{"formula": "YAu2Al4Si", "sg": "P4/nmm, #129", "case": "In_Au defect (5-fold site), substitution level 1/8", "xc": "r²SCAN", "D(E) averaged from about 0.4 eV below to about 0.4 eV above EF [states/eV per atom]": 0.204}
{"formula": "WRh3", "sg": "P6_3/mmc, #194", "xc": "r2SCAN+SOC", "calculated band-gap energy [eV]": 0.00}
{"formula": "Ba2AgSi", "sg": "R3m, #160", "case": "(11-20)-oriented surface, 9.1-Å-thick slab", "xc": "r2SCAN+SOC", "remark": "doubtful: it includes the strain energy of another functional's geometry", "surface formation energy [J m⁻²]": 0.55}
{"formula": "Ag2CuSbSe4", "sg": "I-42m", "case": "(100) surface, 8.6 Å film", "xc": "HSE", "D(E) averaged from about 0.2 eV below to about 0.2 eV above EF [states/eV per atom]": 0.448}